Simulation summary

compound, method, remark, result
HfC (001) with a Tl (0001) overlayer, r²SCAN+rVV10, -, work of separation 1.09 J/m²; work of adhesion (at most twice the metal's surface energy) 0.938 J/m²; contact angle 0 degrees; spacing 2.77 Å
SrSn (111) [Cmcm] deposited on Cu3VSe4 (110) [P-43m], r²SCAN+rVV10, this method failed a lab check: work of separation, work of separation 1.08 J/m²
V3Ta on amorphous SiO2, r²SCAN with HSE06 band edges, a learned potential made the glass; doubtful, hole barrier 5.39 eV
"CoAsS (010) [Pca2_1] deposited on GaP (110) [F-43m], lattice match 2", r²SCAN+rVV10, -, work of separation 0.834 J/m²; shortest distance across 2.19 Å; interface dipole 0.0711 eV
Bi3Te4 bilayer, r²SCAN+rVV10, -, normal stiffness 30.5 GPa/nm; shear stiffness 20.7 GPa/nm; gap between the layers' outermost nuclei 2.65 Å
BiGaO3 (001) [Pcca] deposited on As2Te3 (001) [C2/m], r²SCAN+rVV10, -, work of separation 0.339 J/m²; shortest distance across 2.44 Å; interface dipole 0.0634 eV
TiTc (100) [Pm-3m] on SrCO3 (001) [Pnma], r²SCAN+rVV10 with HSE06 band edges, this method failed a lab check: a barrier's change between two metals on one substrate, electron barrier 1.29 eV; hole barrier 5.11 eV
P63/mmc Ti2AlN(0001) on P63mc CdSe(0001)A, r²SCAN+rVV10 with HSE06 band edges, this method failed a lab check: a barrier's change between two metals on one substrate, electron barrier 0.0322 eV; hole barrier 1.43 eV